## trigonal ordered Rb0.5Na0.5BH4 in P3m1, No. 156
r2SCAN with spin–orbit coupling results
valence-band spin-splitting energy: 0.00 meV
spin-splitting energy ΔE (CB): 0.00 meV

## triclinic C4H8N10O2 in P-1, No. 2
r2SCAN with spin–orbit coupling results
valence-band spin-splitting energy: 0.00 meV
valence-band spin-splitting constant: 0.00 eV Å
spin-splitting energy ΔE (CB): 0.00 meV
spin-splitting parameter α of the conduction band: 0.00 eV Å

## orthorhombic Rb3NbTe2Se2 in Fmm2, No. 42
r2SCAN with spin–orbit coupling results
valence-band spin-splitting energy: 3 meV
valence-band spin-splitting constant: 0.06 eV Å
spin-splitting energy ΔE (CB): 0.00 meV
spin-splitting parameter α of the conduction band: 0.09 eV Å

## trigonal Li2PbF6 (lithium hexafluoroplumbate) in P-31m, No. 162
r2SCAN with spin–orbit coupling results
valence-band spin-splitting energy: 0.00 meV
valence-band spin-splitting constant: 0.00 eV Å
spin-splitting energy ΔE (CB): 0.00 meV
spin-splitting parameter α of the conduction band: 0.00 eV Å

## monoclinic Pt2SnS6 in C2/m, No. 12
r2SCAN with spin–orbit coupling results
valence-band spin-splitting energy: 0.00 meV
valence-band spin-splitting constant: 0.00 eV Å
spin-splitting energy ΔE (CB): 0.00 meV
spin-splitting parameter α of the conduction band: 0.00 eV Å

## orthorhombic C6H4KN3O3S in P2_12_12_1, No. 19
r2SCAN with spin–orbit coupling results
valence-band spin-splitting energy: 0.00 meV
spin-splitting energy ΔE (CB): 0.00 meV

## tetragonal RaMg2RuH8 in P4_2/mmc, No. 131
r2SCAN with spin–orbit coupling results
valence-band spin-splitting energy: 0.00 meV
valence-band spin-splitting constant: 0.00 eV Å
spin-splitting energy ΔE (CB): 0.00 meV
spin-splitting parameter α of the conduction band: 0.00 eV Å

## hexagonal TlScSe2 in P6_3/mmc, No. 194
r2SCAN with spin–orbit coupling results
valence-band spin-splitting energy: 0.00 meV
valence-band spin-splitting constant: 0.00 eV Å
spin-splitting energy ΔE (CB): 0.00 meV
spin-splitting parameter α of the conduction band: 0.00 eV Å

## orthorhombic Ag2MgGeS4 in Pmn2_1, No. 31
r2SCAN with spin–orbit coupling results
valence-band spin-splitting energy: 0.00 meV
valence-band spin-splitting constant: 0.08 eV Å
spin-splitting energy ΔE (CB): 0.00 meV

## orthorhombic SbSeI (antimony selenoiodide) in Pnma, No. 62
r2SCAN with spin–orbit coupling results
valence-band spin-splitting energy: 0.00 meV
valence-band spin-splitting constant: 0.00 eV Å
spin-splitting energy ΔE (CB): 0.00 meV
spin-splitting parameter α of the conduction band: 0.00 eV Å

## tetragonal CuAl5Te8 in P-42m, No. 111
r2SCAN with spin–orbit coupling results
valence-band spin-splitting energy: 0.00 meV
spin-splitting energy ΔE (CB): 0.00 meV
spin-splitting parameter α of the conduction band: 0.11 eV Å

## monoclinic KAlS2 in C2/c, No. 15
r2SCAN with spin–orbit coupling results
valence-band spin-splitting energy: 0.00 meV
valence-band spin-splitting constant: 0.00 eV Å
spin-splitting energy ΔE (CB): 0.00 meV
spin-splitting parameter α of the conduction band: 0.00 eV Å

## beta-iron tetraphosphide
r2SCAN with spin–orbit coupling results
valence-band spin-splitting energy: 0.00 meV
valence-band spin-splitting constant: 0.00 eV Å
spin-splitting energy ΔE (CB): 0.00 meV
spin-splitting parameter α of the conduction band: 0.00 eV Å

## monoclinic C4H8N3O3P in P2_1, No. 4
r2SCAN with spin–orbit coupling results
valence-band spin-splitting energy: 0.00 meV
spin-splitting energy ΔE (CB): 0.00 meV

## SrSiP2 in I-42d
r2SCAN with spin–orbit coupling results
valence-band spin-splitting energy: 0.00 meV
spin-splitting energy ΔE (CB): 0.00 meV

## monoclinic CsGa(SeO4)2 in C2/m, No. 12
r2SCAN with spin–orbit coupling results
valence-band spin-splitting energy: 0.00 meV
valence-band spin-splitting constant: 0.00 eV Å
spin-splitting energy ΔE (CB): 0.00 meV
spin-splitting parameter α of the conduction band: 0.00 eV Å

## MgNbOsAl in F-43m
r2SCAN with spin–orbit coupling results
valence-band spin-splitting energy: 16 meV
valence-band spin-splitting constant: 0.34 eV Å
spin-splitting energy ΔE (CB): 0.00 meV
spin-splitting parameter α of the conduction band: 0.06 eV Å

## monoclinic CsAgCdBr4 in P2_1/m, No. 11
r2SCAN with spin–orbit coupling results
valence-band spin-splitting energy: 0.00 meV
valence-band spin-splitting constant: 0.00 eV Å
spin-splitting energy ΔE (CB): 0.00 meV
spin-splitting parameter α of the conduction band: 0.00 eV Å

## orthorhombic C8H6Br2O in P2_12_12_1, No. 19
r2SCAN with spin–orbit coupling results
valence-band spin-splitting energy: 8 meV
valence-band spin-splitting constant: 0.05 eV Å
spin-splitting energy ΔE (CB): 0.00 meV

## triclinic C14H22N8O12 in P-1, No. 2
r2SCAN with spin–orbit coupling results
valence-band spin-splitting energy: 0.00 meV
valence-band spin-splitting constant: 0.00 eV Å
spin-splitting energy ΔE (CB): 0.00 meV
spin-splitting parameter α of the conduction band: 0.00 eV Å

## tetragonal Fr4TlBr5 in I4, No. 79
r2SCAN with spin–orbit coupling results
valence-band spin-splitting energy: 1 meV
spin-splitting energy ΔE (CB): 1 meV

## orthorhombic Ca2ScGaTe5 in Cmc2_1, No. 36
r2SCAN with spin–orbit coupling results
valence-band spin-splitting energy: 0.00 meV
valence-band spin-splitting constant: 0.09 eV Å
spin-splitting energy ΔE (CB): 4 meV
spin-splitting parameter α of the conduction band: 0.35 eV Å

## orthorhombic LaAcMgO4 in Cmcm, No. 63
r2SCAN with spin–orbit coupling results
valence-band spin-splitting energy: 0.00 meV
valence-band spin-splitting constant: 0.00 eV Å
spin-splitting energy ΔE (CB): 0.00 meV
spin-splitting parameter α of the conduction band: 0.00 eV Å

## monoclinic Li2CaThTe4 in P2/m, No. 10
r2SCAN with spin–orbit coupling results
valence-band spin-splitting energy: 0.00 meV
valence-band spin-splitting constant: 0.00 eV Å
spin-splitting energy ΔE (CB): 0.00 meV
spin-splitting parameter α of the conduction band: 0.00 eV Å